[r²SCAN+rVV10] NaLiAl2Te4 (space group I-4): enthalpy of formation = -0.80 eV per atom
[r²SCAN] Sc5Ti3N8 (space group R-3m): enthalpy of formation = -2.09 eV per atom
[HSE06] LaBiO3 (space group Pnma): enthalpy of formation = -2.21 eV per atom
[r²SCAN] Na8Ta9N18 (space group C2/m): enthalpy of formation = -1.06 eV per atom